Calculated properties

| crystal | space group | theory | hole Fröhlich mass [m0] | Frohlich mass (electron) [m0] |
|---|---|---|---|---|
| PtGeSe | Pca21 | r²SCAN | 0.34 | 0.18 |
| Rb<sub>6</sub>Au<sub>2</sub>I<sub>3</sub>Br | C2/m, monoclinic | r²SCAN | 6.0 | 0.82 |
| Sr<sub>6</sub>GaN<sub>5</sub> | P6<sub>3</sub>/mcm, hexagonal | r²SCAN | 2.4 | 0.34 |
| chalcopyrite BeSnP<sub>2</sub> | - | r²SCAN | 0.38 | 0.42 |